crystal  symmetry  case  expt.  functional  remark  result
(010)-oriented H1 K1 O1 surface  No. 14  film thickness 3.9 Å  -  HSE06 hybrid DFT  -  computed E_g 4.31 eV
Mg2La2Sb2N  I4/mmm  (001) surface, 8.0 Å film  -  vdW-DF3-opt2  -  near-Fermi-level density of states (DOS, window half-width ≈ 0.2 eV) 0.425 states/eV per atom
ordered CdS0.25Se0.5Te0.25  No. 160  neutral Cd vacancy (site 5 of 8), 48-atom supercell, referenced to the pure elements  -  DFT (PBEsol)  -  formation energy 3.29 eV
As5 Ga1 In6 N2  No. 8  In-site Cd (site 2 of 6), 1 of 18 replaced  -  r2SCAN+rVV10  -  near-Fermi-level density of states (DOS, window half-width ≈ 0.4 eV) 0.131 states/eV per atom
(100)-oriented Ge2 Ir2 Sr1 surface  No. 139  film thickness 4.2 Å  -  r2SCAN+SOC  -  γ_surf 1.43 J m-2
CsKIn2O2  P1  -  -  RS-DDH  -  computed E_g 1.55 eV
C6 In3 Tl5  No. 6  -  -  HSE06 hybrid DFT  doubtful: it includes the strain energy of another functional's geometry  formation energy from the elements 1.40 eV atom⁻¹
I10 Ru1 Y6  No. 2  neutral Ru antisite on the I site (site 2 of 5), supercell size: 34 atoms  -  r2SCAN+D3(BJ)  -  total spin moment per cell 1 μ_B; largest local magnetic moment (spin contribution) 0.159 μ_B
(001)-oriented La4 O1 Zn2 surface  No. 139  film thickness 21.8 Å  -  r2SCAN meta-GGA  -  mean distance to the closest neighbouring atom 2.673 Å; separation of the film's two opposite outermost atomic planes 19.64 Å; shortest nearest-neighbor distance 2.386 Å
N7 Nb1 Ti4 Zr2  No. 71  -  -  vdW-DF-C09  -  near-Fermi-level density of states (DOS, window half-width ≈ 0.4 eV) 0.415 states/eV per atom
HfNiGe2  P4/nmm  -  -  MACE-MPA-0 (machine-learned potential)  -  modulus of rigidity (Hill average) 69.36 GPa; VRH Young's modulus 175.2 GPa; C11 208.9 GPa; C12 81.97 GPa; C13 96.53 GPa; C33 151.3 GPa
PdSe (palladium(II) selenide)  No. 84  Pd-site Zr (site 2 of 3), 1 of 16 replaced  -  SCAN+rVV10  -  near-Fermi-level density of states (DOS, window half-width ≈ 0.4 eV) 0.243 states/eV per atom
chalcopyrite silver gallium sulfide  No. 122  -  a = 5.755, c = 10.28 Å (chalcopyrite, 298 K)  r2SCAN meta-GGA  -  length of lattice vector a 5.756 Å; unit-cell parameter c 10.39 Å
Cu13 Pd2  No. 2  neutral Cu vacancy (site 2 of 7), supercell size: 30 atoms  -  DFT (PBEsol)  -  near-Fermi-level density of states (DOS, window half-width ≈ 0.4 eV) 0.324 states/eV per atom
Al1 As2 B1  No. 160  -  -  r2SCAN+D3(BJ)  -  volume per atom 18.0 Å3/atom
TiSiO4 (titanium orthosilicate)  No. 186  neutral O vacancy (site 1 of 2), supercell size: 36 atoms  -  HSE06 hybrid DFT  -  computed largest spacing between adjacent energy levels near the Fermi level 3.972 eV; computed HOMO-LUMO gap 3.972 eV